DFT results

With r2SCAN meta-GGA, we obtain for Ba3Si2As4 (#15) a r2SCAN-BTE phonon thermal conductivity at 300 K, maximised over all directions of 1.40 W m-1 K-1.